Calculated properties

Cd2RbP3 (Imm2, no. 44) | r2SCAN | ΔH_f -0.2 eV per atom